DFT results

CuIn2AsSe2 (I-4m2) was studied in WC, where its volume equals 26.1 Å³/atom. Within HISS, KICl (Cm) is found to have a volume of 42.1 Å³/atom.